Computed values

formula; space group; case; method; remark; bulk modulus K [GPa]; measured
Na₂BiAsSnS₆; P3; -; MACE-MPA-0 (machine-learned potential); -; 27; -
InCuSn₂; P-6m2; -; PET-OMat-S (machine-learned potential); -; 55; -
Ti3Mo3C2N4; P-3m1; -; PBEsol; -; 311; -
In₃Al₂As₅; Imm2; -; MACE-MPA-0 (machine-learned potential); -; 61; -
Al₃PAsBi; Imm2; -; MACE-MPA-0 (machine-learned potential); -; 66; -
Cd3H4O5; P-3m1; -; PBEsol+D3; -; 80; -
GeTiO₃; Pm-3m; -; PBEsol; -; 198; -
δ-AuSn; -; -; r²SCAN; -; 86; -
AgAuSn8; C222; -; PET-OMat-S (machine-learned potential); -; 49; -
InGaAlP₃; C222₁; -; GFN1-xTB (tight binding); -; 72; -
BAl₂PAs₂; Imm2; -; PET-OMAD-S (machine-learned potential); -; 88; -
Ga₃PNSb; Imm2; -; PET-OMat-S (machine-learned potential); -; 73; -
LiOs₂CuO₆; R32; -; MACE-MPA-0 (machine-learned potential); -; 193; -
Sc₄InN₅; C2/m; -; PBE; -; 190; -
GaAl4P5; R3m; -; GFN1-xTB (tight binding); -; 69; -
Pd; -; -; PBE; -; 171; bulk modulus 180 GPa (fcc)
In₂AlP₃; I-4m2; on the lattice of In2AlAs3; MACE-MPA-0 (machine-learned potential); -; 46; -
ZrVCSi; R3m; -; PET-OMat-S (machine-learned potential); -; 152; -
GeC; F-43m; on the lattice of SiC; PBEsol; -; 322; -
Sr₂ZrTiO₆; Amm2; started as Amm2; MACE-MPA-0 (machine-learned potential); -; 123; -
Nb₃VC₂; P3m1; -; r2SCAN+D3(BJ); doubtful: the cell is unstable against strain in DFT; 235; -
NaFeNb₂O₆; P4/mmm; -; MACE-MPA-0 (machine-learned potential); -; 182; -
CuPt-ordered GaAlAs₂; -; -; PET-MAD-S 1.6 (machine-learned potential); -; 67; -
MnCo₃PtNi₃; P-4m2; -; MACE-MPA-0 (machine-learned potential); -; 185; -
LiIn; Pm-3m; -; PBE; -; 33; bulk modulus 46 GPa (β-brass type, high-pressure phase, zero-pressure value from fit)
InGaAlSb₃; P3m1; -; PBEsol; -; 48; -
zinc-blende CdS; F-43m; -; PBEsol; -; 62; CdS (greenockite, P63mc): bulk modulus 60.7 GPa (single crystal, 298 K, adiabatic, constant electric field)
bcc Ta; -; -; PW91; -; 196; bulk modulus 190 GPa (298 K)
NbMoCSi; P3m1; -; MACE-MPA-0 (machine-learned potential); -; 212; -
ScIrSi₃; I4mm; -; PBEsol; -; 139; -
Si3Ge3N8; R3; -; PET-MAD-S 1.6 (machine-learned potential); -; 244; -
Ag₉In₂Sn; P2/m; -; MACE-MPA-0 (machine-learned potential); -; 69; -